First-principles data

Crystal & Space group & Case & Method & Remark & Surface energy [J/m2] \\
\hline
(001)-oriented tetragonal Cs2PdGeO4 surface & P42/m & - & r²SCAN & may be polar & 0.38 \\
Bi2OS2 & P4/nmm & (001) surface & r²SCAN+rVV10 & - & 0.30 \\